Calculated properties

ωB97X-D3(BJ) run on gaseous SnCl3(O2CH)⁻, doublet, anion of: trichloro(formato)tin finished: smallest Cl-Sn-O angle = 85 degrees, largest Cl-Sn-O angle = 146 degrees, O-Sn-O angle = 52 degrees